Simulation summary

crystal & space group & system & functional & result \\
\hline
Y$_3$Zn$_{11}$ & Immm, orthorhombic & - & DFT-r2SCAN & volume 17 Å3/atom \\
Hf$_3$Al$_3$C$_5$ & P6$_3$/mmc, hexagonal & - & DFT-r2SCAN & shear modulus 174 GPa; modulus of elasticity in tension 411 GPa \\
Sc4In2O9 & P-3c1 & - & G0W0 from r2SCAN & calculated E$_g$,dir − E$_g$ (G0W0, no excitonic effects) 0.00 eV \\
Mn2Ni5Si & Pbam & neutral Mn vacancy, Mn-rich & DFT-r2SCAN & formation energy E$_f$ 2.0 eV \\
IrB & P-6m2 & interstitial Br & DFT-r2SCAN & relaxation volume Ω$_{rel}$ of an interstitial bromine atom 39.6 Å3; change in the cell's net magnetic moment due to a single bromine interstitial 0.00 Bohr magnetons \\
ilmenite-type MgMnO$_3$ & - & - & r2SCAN+U, with HSE06's ε∞ & maximum phonon frequency ω$_{max}$ at Γ (with NAC) 746 cm^-1 \\
Ni$_5$B$_3$ & Cmcm, orthorhombic & (010) surface plane, no spin & DFT-r2SCAN & surface energy per unit area 2.0 J m⁻² \\
LiBa3Ir2O9 & P63/mmc & - & DFT-r2SCAN & E$_{form}$ -2.0 eV atom⁻¹ \\